Calculated properties

hydroxylated wurtzite ZnO(0001) with 5.6 bridging OH/nm², reaction O-SnMe3* + H2O → O-SnMe2(OH)* + CH4 (co-reactant's ligand exchange; following O-H* + SnMe4 → O-SnMe3* + CH4; the grafted Sn is bonded to one O of the surface), 1.08 nm² supercell | r2SCAN+rVV10 (remark: the polar slab has an unscreened field; the saddle covers only a later part of the step) | net charge of the reacting Sn atom from Bader analysis of the transition state 2.01 e | net charge of the reacting C atom from Bader analysis of the transition state -0.42 e
beta-Ga2O3 (C2/m), S on O's site next to interstitial H, on the O site with 3 Ga neighbours at a mean 1.91 Å, net spin 1 μB at charge +2 and 0 μB at charge +1 | HSE (remark: one charge is never the lowest (negative U); the pair isn't bound at some charges; such energies were too low in their lab check) | vertical optical emission energy, conduction band to defect, charge +2 before capture 2.26 eV
gaseous VMe4, name: tetramethylvanadium | binary-encounter-Bethe (BEB) theory on G0W0 levels//ωB97X-D3(BJ) (remark: not checked against measurements) | maximum total EI cross section 18.1 Å² | position of the maximum in the electron ionisation cross-section 72 eV
N-doped 2H-MoS₂ (P63/mmc) with 2.08% of S sites substituted (7.7×10²⁰ cm⁻³), ordered uncharged dopants in a bulk layered crystal, r2SCAN+rVV10-optimized lattice of the undoped material, spin-orbit effects ignored | LAK on r2SCAN+rVV10 geometries (remark: not checked against measurements) | height of the K conduction valley above the conduction band minimum, undoped host 0.040 eV | variation with doping of E_c,K − E_CBM -0.087 eV
α-cristobalite SiO₂(101) surface with 4.9 single silanol groups per nm², band of the bend of OH bonded to Ge (one mode per cell) at the reacting site before the step Ge-O-H* + Hf(NMe2)4 → Ge-O-Hf(NMe2)3* + HNMe2 (earlier: GeCl4 binds at O-H and loses Cl as HCl, then H2O replaces the grafted group's Cl with OH, releasing HCl (three times)), 1.6 nm² surface cell | GGA-PBEsol (remark: not checked against measurements) | IR intensity per cell from the dynamic dipole normal to the surface 3.9 km/mol
WSi₂ (I4/mmm, tetragonal), self-supporting film (orientation (110), thickness 1.14 nm), 5 atomic layers thick, top surface covered by an ordered chlorine overlayer at 5.6 atoms nm⁻² | r²SCAN (remark: not checked against measurements) | surface binding energy per adsorbed Cl atom with respect to ½ Cl₂ (negative if favourable, not ZPE-corrected) -2.25 eV
W diffusion along the Σ3(112)[11̄0] symmetric tilt GB in fcc Rh | GGA-PBEsol (remark: the same calculation in r2SCAN missed its lab check) | vacancy-mediated migration barrier of substitutional W on Rh sites along [11̄0], as an W–vacancy pair 1.41 eV | vacancy-mediated migration barrier of substitutional W on Rh sites along [111̄], as an W–vacancy pair 1.50 eV | migration energy of the W interstitial or interstitialcy along [11̄0] 0.76 eV | migration energy of the W interstitial or interstitialcy along [111̄] 0.76 eV
H₂* → 2 H* on the (110) facet of NiAl, Al/Ni-terminated and precovered with 8.5 CH₃ per nm², supercell area of 0.94 nm² | optB88-vdW//rev-vdW-DF2 (remark: the same calculation in rev-vdW-DF2 missed its lab check on clean surfaces' barriers; DFT didn't follow the whole path; it binds differently on the clean surface) | coverage-induced shift of the transition-state energy from its clean-surface value, both relative to the gas phase 0.58 eV
F on O's site in amorphous In-Zn oxide (In:Zn = 1:3), at an O site originally bonded to Zn at 1.95 Å, Zn at 2.00 Å, Zn at 2.03 Å, In at 2.05 Å, Fermi level at the conduction band minimum, against ½F2 and ½O2 | DD-PBE0 (remark: a learned potential made the glass; not checked against measurements; one site in one model; includes a lasting rearrangement of the glass) | E_f (q = +1) -0.86 eV
a free-standing (001) film of 6 cation layers cut from polar orthorhombic (Pca21) ZrO2, polar axis c, 1×2 cell, with 2 × (OH⁻ added on the positive face and H⁺ added on the negative face), doped with 2 Dy for Zr and 1 O vacancy per 53 Å² cell, dopants in the outermost cation layer at the polarization's positive face | PBEsol on r2SCAN+rVV10 geometries (remark: not checked against measurements; includes a lasting rearrangement of the host) | solution energy per dysprosium atom from bixbyite Dy₂O₃, releasing monoclinic ZrO₂ -0.216 eV per Dy
(0001) surface of β-Si₃N₄ covered with NH₂ (6.0 nm⁻²) and NH (6.0 nm⁻²), reaction N-H* + SiHMe(OEt)2 → N-SiHMe(OEt)* + EtOH (first ligand exchange), cell area 1.50 nm² | transition-state theory on rev-vdW-DF2//r2SCAN+rVV10 (remark: r2SCAN+rVV10 missed its lab check on barriers; a higher saddle may lie on the way) | common logarithm of the rate coefficient in s⁻¹ for reaction from the adsorbed state at T = 100 °C -4.2 | common logarithm of the rate coefficient in s⁻¹ for reaction from the adsorbed state at T = 200 °C -0.8 | common logarithm of the rate coefficient in s⁻¹ for reaction from the adsorbed state at T = 300 °C 1.3 | common logarithm of the rate coefficient in s⁻¹ for reaction from the adsorbed state at T = 400 °C 2.9
an adatom of Br on free-standing monolayer 2H-MoSe2 | HSE (remark: not checked against measurements) | binding energy of the free neutral atom to the sheet (positive if bound) 0.54 eV